theta-Al₂O₃ in C2/m, complex formed by a N dopant on an O site and the Al vacancy, charge +3, spin 1/2, on the Al site with 4 O at a mean 1.77 Å and the O site with 3 Al at a mean 1.83 Å, about Cs symmetry, nucleus: O with 4 Al at 1.82 to 2.03 Å, 3.23 Å from the atom with the most spin by HSE06 -> isotropic ¹⁷O hyperfine coupling a -2.29 MHz, axial ¹⁷O hyperfine coupling b (A∥ = a + 2b) -0.95 MHz, quadrupole coupling eQVzz/h of ¹⁷O -0.96 MHz, field-gradient asymmetry η 0.36, net spin on the atom (in its Voronoi cell) 0.004 electrons, net p spin on the atom (in its PAW sphere) 0.003 electrons
TiSi in Pnma, interstitial Ir (Irᵢ) diffusion, axes b < c < a by r²SCAN -> Bader charge of Ir (in the lowest state) -2.07 e, magnetic moment of Ir (in the lowest state) 0 μB, relaxation volume (in the lowest state) 25.3 Å³, shortest Ir-Si distance (in the lowest state) 2.32 Å, shortest Ir-Ti distance (in the lowest state) 2.36 Å